Formula  System  Method  Remark  ¹⁷O quadrupolar coupling constant C_Q [MHz]
a-InGaO (In:Ga = 1:5)  O atom (bonded to 3 Ga; to 2 Ga without the defect; 2.53 Å from the defect) at interstitial H (charge -1; as H on metal; nearest metals Ga at 1.5 Å, In at 2.5 Å, Ga at 2.8 Å, Ga at 2.9 Å and Ga at 3.2 Å)  HSE06 on r²SCAN geometries  such values missed their lab check; a learned potential made the glass; usually not the lowest form at this charge  5.41